First-principles data

Crystal, Case, Method, Remark, Result
the aqueous cleavage of the Si-O bond of SiF3-OSi(OH)3 (a cluster model of SiO2) by F⁻, "1 further explicit water, etchant at 1 mol/L, associative path", DLPNO-CCSD(T)/CBS//B3LYP-D4 plus ωB97M-V/SMD solvation, "this method missed its lab check; with so few waters the separated reactants lie too high, so the etchant seems too reactive", "free energy of the pre-reaction complex with respect to the isolated reactants at 25 °C -17.5 kJ/mol; ΔG‡(TS1) vs. separated reactants (Si–F formation, 25 °C) -15.1 kJ/mol; relative Gibbs energy of intermediate 1 (adduct, 25 °C, separated reactants = 0) -75.6 kJ/mol; Gibbs free energy of TS2 (Si–O bond formation) relative to the separated reactants at 25 °C -51.4 kJ/mol; G(INT2, adduct) − G(separated reactants) at 25 °C -58.7 kJ/mol; Gibbs energy of the third activated complex (breaking of the Si-O bond and transfer of H) minus that of the separated reactants at 25 °C 5.4 kJ/mol"
"the aqueous cleavage of the Zn-O bond of Zn(OH)(H2O)2-OZn(OH)(H2O)2 (a cluster model of an oxide of In, Ga, Zn or Sn, such as IGZO or ITO) by HF", "3 further explicit waters, etchant at 1 mol/L, a path on which the metal first binds the new group", LC-ωPBE-D3(BJ)/SMD//B3LYP-D4, "this method missed its lab check; includes the metal's uptake of water; the metal may hold too few waters; forms with a further bridge, which can be much lower, were left out", "free energy of the pre-reaction complex with respect to the isolated reactants at 25 °C -24.4 kJ/mol; ΔG‡(TS1) vs. separated reactants (Zn–F formation, 25 °C) -15.8 kJ/mol"
"the aqueous cleavage of the Si-O bond of Si(OH)-O at a corner of the cube Si8O12, whose other corners bear H (a cluster model of SiO2) by HF with H3O⁺", "3 further explicit waters, etchant at 1 mol/L, its parts already together, associative path", ωB97M-V/SMD//B3LYP-D4, this method missed its lab check, "free energy of the pre-reaction complex with respect to the isolated reactants at 25 °C 31.6 kJ/mol; G_rel of the Si–F bond-forming, H-transfer transition state TS1 (25 °C, zero at separated reactants) 71.5 kJ/mol; ΔG of the adduct intermediate with respect to the separate reactants at 25 °C 64.7 kJ/mol; Gibbs free energy change from the separated reactants to the product complex at 25 °C 9.9 kJ/mol"
neutral Si–N bond hydrolysis in SiF3–NHCH3 (SiCN cluster model) in water, "extra explicit H2O: 3, medium: pure water, mechanism: associative", ωB97M-V/SMD//B3LYP-D4, this method missed its lab check, "free energy of the pre-reaction complex with respect to the isolated reactants at 25 °C 24.3 kJ/mol; relative Gibbs energy of intermediate 1 (adduct, 25 °C, separated reactants = 0) 9.9 kJ/mol; G(INT2, adduct) − G(separated reactants) at 25 °C 17.1 kJ/mol; G_rel of the 3rd intermediate (adduct, T = 25 °C, zero at isolated reactants) -55.7 kJ/mol; ΔG_TS4 relative to the sum of the isolated reactants (Si-N scission, T = 25 °C) -8.6 kJ/mol; Gibbs free energy change from the separated reactants to the product complex at 25 °C -94.2 kJ/mol"
aqueous Si-C bond breaking with water as the reactant (Si(OH)3-CH2SiH3 cluster for SiC or SiCO), "extra explicit H2O: 6, medium: pure water, mechanism: associative", r²SCAN-D4/SMD//B3LYP-D4, this method missed its lab check, "free energy of the pre-reaction complex with respect to the isolated reactants at 25 °C 1.0 kJ/mol; ΔG of the adduct intermediate with respect to the separate reactants at 25 °C 60.4 kJ/mol; free energy of the second transition state (Si–C bond breaking, 2 hydrogen transfers) with respect to the isolated reactants at 25 °C 158.5 kJ/mol; Gibbs free energy change from the separated reactants to the product complex at 25 °C -79.4 kJ/mol"
"Si nitride Si-N scission by H3PO4 (SiF3-NHSiH3 cluster, aqueous phase)", "2 extra explicit H2O, [etchant] = 1 M, associative pathway", r²SCAN-D4/SMD//B3LYP-D4, this method missed its lab check, "free energy of the pre-reaction complex with respect to the isolated reactants at 25 °C 24.5 kJ/mol; relative Gibbs energy of intermediate 1 (adduct, 25 °C, separated reactants = 0) 3.6 kJ/mol; Gibbs free energy of the second transition state (H transfer) relative to the separated reactants at 25 °C 10.7 kJ/mol; G(INT2, adduct) − G(separated reactants) at 25 °C -12.9 kJ/mol; Gibbs free energy change from the separated reactants to the product complex at 25 °C -49.8 kJ/mol"
"H3PO4-driven scission of the Ge–O bond of Ge(GeH3)(OH)2–OGeH3, a cluster model of native germanium oxide, in aqueous solution", "3 extra explicit H2O, [etchant] = 1 M, associative pathway", r²SCAN-D4/SMD//B3LYP-D4, this method missed its lab check, "free energy of the pre-reaction complex with respect to the isolated reactants at 25 °C -1.5 kJ/mol; G_rel of the Ge–O bond-forming, H-transfer transition state TS1 (25 °C, zero at separated reactants) 39.6 kJ/mol; ΔG of the adduct intermediate with respect to the separate reactants at 25 °C 26.9 kJ/mol; Gibbs free energy change from the separated reactants to the product complex at 25 °C 11.2 kJ/mol"
Si–N scission of a water-solvated silicon nitride cluster (SiF3-NHSiF3) by HF in combination with the H3O⁺ cation, "1 M pre-complexed etchant, +3 explicit H2O, associative route", ωB97M-V/C-PCM//B3LYP-D4, this method missed its lab check, "free energy of the pre-reaction complex with respect to the isolated reactants at 25 °C 38.4 kJ/mol; relative Gibbs energy of intermediate 1 (adduct, 25 °C, separated reactants = 0) 44.3 kJ/mol; Gibbs free energy of the second transition state (H transfer) relative to the separated reactants at 25 °C 37.8 kJ/mol; G(INT2, adduct) − G(separated reactants) at 25 °C 10.7 kJ/mol; G(TS3, Si-N breaking) − ΣG(isolated reactants) at 25 °C 2.9 kJ/mol"